Relaxed structures from a DFT study of the gas-phase protolysis Hf(NH2)2Cl2 + NH3 → Hf(NH2)3Cl + HCl

They can include metastable forms and fragments. Learned potentials proposed many of the starting structures.

The reactants' complex (2 Cl, 7 H, 1 Hf and 3 N atoms, singlet), relaxed in ωB97X-D3(BJ):
13
pbc="F F F"
Hf 0.294 0.323 0.337
Cl 2.493 -0.529 -0.106
Cl -0.473 2.472 -0.407
N -1.152 -1.105 0.439
H -1.589 -1.616 -0.314
H -1.545 -1.414 1.317
N 0.508 0.738 2.312
H 0.021 1.468 2.816
H 1.175 0.302 2.936
N 0.078 -0.124 -2.062
H 0.313 -1.082 -2.3
H -0.852 0.087 -2.411
H 0.729 0.479 -2.557
